Calculated properties

[r2SCAN meta-GGA] Ge2SiN4 in R3m: mean electronic dielectric constant ε_∞ = 5.828, mean long-wavelength refractive index = 2.414